{"formula": "W substituting for Sc at the coincidence interface of Al3Sc(111) with two sheets of graphene", "case": "one solute atom per 0.87 nm², matched at 3:16 surface cells, rotated by 30°, graphene strained by 1.8% and 1.8%", "xc": "r²SCAN+rVV10", "remark": "not checked against measurements; an idealized interface, with no sites tried inside the graphene", "lowest segregation energy, referenced to a substitutional site in bulk Al3Sc (negative values favour segregation) [eV]": -1.11}